At the r2SCAN level, V segregated at the Σ3 (112)[1-10] symmetric tilt grain boundary in fcc Cu (most stable site, one solute atom per 0.63 nm²) shows a d_min(V-Cu) at the V solute of 2.50 Å, a Bader charge of solute V of 1.03 e, a m_Hirshfeld of the V solute of 2.27 Bohr magnetons and a site volume of the V solute from Voronoi tessellation of 13.0 Å^3.